amorphous InGaZnO4 of low density (4.75 g/cm³), Ga atom (bonded to 4 O; 2.44 Å from the defect) at interstitial H (charge +1; as a hydroxyl; nearest metals Ga at 2.4 Å, In at 2.7 Å, Zn at 2.9 Å, In at 2.9 Å and Zn at 3.2 Å) by r²SCAN (remark: such values missed their lab check; a learned potential made the glass) => ⁷¹Ga quadrupolar coupling constant C_Q 26.0 MHz, quadrupolar asymmetry parameter ηQ 0.25